1. RbLi2BiBr3Cl3 (P1), -0.5% biaxial strain in the (100) plane: HISS calculated bandgap 4.81 eV
2. monoclinic Ca$_{2}$MgN$_{2}$ (C2/m), -0.5% biaxial strain in the (001) plane: r2SCANh calculated bandgap 1.20 eV
3. tetragonal BeZnPbSiAs$_{4}$ (I$\bar{4}$): HSE calculated bandgap 0.40 eV
4. trigonal Al$_{2}$PAs (P3m1), -2.4% biaxial strain in the (0001) plane: TASK calculated bandgap 2.61 eV
5. orthorhombic Sc$_{2}$Se$_{2}$Te (Immm): r²SCAN calculated bandgap 1.00 eV
6. rhombohedral Ga$_{2}$Sc$_{2}$AlN$_{5}$ (R3m), at 12 GPa: GW (G₀W₀@HSE06) calculated bandgap 1.94 eV
7. hexagonal NaIrTe$_{2}$ (P6$_{3}$/mmc): HSE calculated bandgap 1.08 eV
8. monoclinic PtSeBr$_{2}$ (P2$_{1}$/m): HSE calculated bandgap 1.93 eV
9. tetragonal NiAu (P4/nmm): LDA+SOC calculated bandgap 0.00 eV
10. tetragonal Ti$_{3}$RuCoCu (P4mm): HSE12 calculated bandgap 0.00 eV
11. AlAsO4 (I-4), +3% biaxial strain in the (001) plane: DD-r2SCANH calculated bandgap 9.38 eV
12. trigonal InAl$_{3}$N$_{2}$As$_{2}$ (P3m1), +1% biaxial strain in the (11-20) plane, other dimensions held: HSE calculated bandgap 0.00 eV